{"formula": "GaPt2Sc", "sg": "No. 63", "xc": "DFT-PBEsol", "atomic volume [Å³/atom]": 16.2}
{"formula": "ordered Hf0.75Zr0.25O2", "sg": "No. 47", "xc": "MACE-MPA-0 (machine-learned potential)", "formation enthalpy [eV atom⁻¹]": -3.61}